Calculated properties

Hf2RuGe2 (hafnium ruthenium germanide) [#127] by PBEsol -> density of states within about 0.2 eV of the Fermi energy 0.311 states/eV per atom, G_H 82.98 GPa, polycrystalline Young's modulus (Hill) 215.3 GPa, c11 259.5 GPa, c12 184.3 GPa, c13 117.2 GPa
Ag4Cu intermetallic [#63], (001) face, d_slab = 6.0 Å by PBEsol (remark: doubtful: the k-mesh, or the interpolation on it, may be too coarse) -> density of states within about 0.2 eV of the Fermi energy 0.358 states/eV per atom
Co3Al4 [R-3m] by LDA -> density of states within about 0.2 eV of the Fermi energy 0.708 states/eV per atom
Mg2NiGa3 intermetallic, (010)-oriented slab, thickness ≈ 8 Å, indices referred to the ordered cell, Cd substituted for the outermost Mg by PBEsol (remark: doubtful) -> density of states within about 0.2 eV of the Fermi energy 0.397 states/eV per atom
WNi8 intermetallic [#139], (001) face, d_slab = 7.1 Å by MVS -> density of states within about 0.2 eV of the Fermi energy 1.467 states/eV per atom
Tc2P3 (technetium phosphide), (100)-oriented slab, thickness ≈ 10 Å, Sb substituted for the outermost P by optB86b-vdW -> density of states within about 0.2 eV of the Fermi energy 0.536 states/eV per atom
RuIrO4 (ruthenium iridium oxide) [#109], (110) face, d_slab = 4.5 Å by HSE06 -> density of states within about 0.2 eV of the Fermi energy 0.494 states/eV per atom
UCoP2 (uranium cobalt phosphide) [#129], (100) face, d_slab = 7.3 Å by BEEF-vdW -> density of states within about 0.2 eV of the Fermi energy 1.432 states/eV per atom, near-E_F spin polarization 52.39 %, largest on-site spin moment 1.662 μB
MgAg5Ga6 intermetallic [#12], (010) face, d_slab = 13.2 Å by r²SCAN -> density of states within about 0.2 eV of the Fermi energy 0.340 states/eV per atom
PtSi (platinum silicide), (101)-oriented slab, thickness t ≈ 8 Å by PBEsol -> density of states within about 0.2 eV of the Fermi energy 0.482 states/eV per atom
V3C (vanadium carbide) [#63], (010) face, d_slab = 12.6 Å by optB88-vdW -> density of states within about 0.2 eV of the Fermi energy 0.860 states/eV per atom
AgCuIn2Bi2 intermetallic [#22], (110) face, d_slab = 9.7 Å by BEEF-vdW -> density of states within about 0.2 eV of the Fermi energy 0.451 states/eV per atom
PdPtGe (palladium platinum germanide) [#156] by PBEsol -> density of states within about 0.2 eV of the Fermi energy 0.328 states/eV per atom, G_H 50.90 GPa, polycrystalline Young's modulus (Hill) 138.4 GPa, c11 268.6 GPa, c12 169.2 GPa, c13 137.3 GPa
La3IrPd2Sn3 intermetallic [#189], (10-10) face, d_slab = 6.5 Å by BEEF-vdW -> density of states within about 0.2 eV of the Fermi energy 0.670 states/eV per atom
PtPdCu2 intermetallic, (110)-oriented slab, thickness ≈ 8 Å, Au substituted for the outermost Cu by PBEsol (remark: doubtful) -> density of states within about 0.2 eV of the Fermi energy 0.999 states/eV per atom
VMo [Fd-3m] by v2-sregTM -> density of states within about 0.2 eV of the Fermi energy 0.853 states/eV per atom, ⟨v_F⟩ 5.253 10⁵ m/s
ZrAg4 intermetallic [#87] by LDA -> density of states within about 0.2 eV of the Fermi energy 0.426 states/eV per atom
TiPt5 intermetallic, (100)-oriented slab, thickness ≈ 10 Å, Ir substituted for the outermost Pt by HSE06 -> density of states within about 0.2 eV of the Fermi energy 0.744 states/eV per atom
Ca2Pd2Au3 [C2/m], (001) surface, 12.8 Å film by r2SCAN+SOC -> density of states within about 0.2 eV of the Fermi energy 0.341 states/eV per atom
EuCo2P2 (europium cobalt phosphide) [#139] by r²SCAN (remark: doubtful: it relaxed to a cell whose proportions differ from the given one's by over 8%) -> density of states within about 0.2 eV of the Fermi energy 0.664 states/eV per atom, near-E_F spin polarization 39.73 %, largest on-site spin moment 6.798 μB
Ca5Mg4Y intermetallic [#123] by vdW-DF3-opt1 -> density of states within about 0.2 eV of the Fermi energy 1.202 states/eV per atom
L10 CoNi [P4/mmm], (110) surface, 6.9 Å film by rMGGAC (remark: doubtful: the run may have ended in a false, metastable or unconverged electronic or spin state) -> density of states within about 0.2 eV of the Fermi energy 0.896 states/eV per atom, near-E_F spin polarization -73.03 %, largest on-site spin moment 2.141 μB
Ir2NiGe4 (iridium nickel germanide) [#12] by HISS -> density of states within about 0.2 eV of the Fermi energy 0.226 states/eV per atom
TiNbWAl intermetallic [#99], (110) face, d_slab = 9.2 Å by HSE06 -> density of states within about 0.2 eV of the Fermi energy 0.523 states/eV per atom
Rh2In3 intermetallic [#164], (0001) face, d_slab = 5.5 Å by TASK -> density of states within about 0.2 eV of the Fermi energy 0.398 states/eV per atom
Sc3P [Pnma], (010) surface, 12.4 Å film by SCAN+rVV10 -> density of states within about 0.2 eV of the Fermi energy 1.098 states/eV per atom
Sc4AsSe4 [I4/m], (110) surface, 18.0 Å film by r²SCAN -> density of states within about 0.2 eV of the Fermi energy 0.355 states/eV per atom
Sr2MgZn, (110) film, about 8 Å thick, with Ga for the outermost Mg by HSE06 (remark: doubtful) -> density of states within about 0.2 eV of the Fermi energy 0.749 states/eV per atom
NiCuSn2 intermetallic [#164], (10-10) face, d_slab = 13.9 Å by r²SCAN -> density of states within about 0.2 eV of the Fermi energy 0.461 states/eV per atom
Y6RuSb2 (yttrium ruthenium antimonide) [#189] by WC -> density of states within about 0.2 eV of the Fermi energy 1.066 states/eV per atom
ReB2-type RuB2 [P63/mmc], (10-10) surface, 10.0 Å film by r2SCAN+rVV10 (remark: doubtful) -> density of states within about 0.2 eV of the Fermi energy 0.346 states/eV per atom
ZrTi3Te8 [R-3m], sheet, 3 layers by r²SCAN (remark: doubtful) -> density of states within about 0.2 eV of the Fermi energy 0.300 states/eV per atom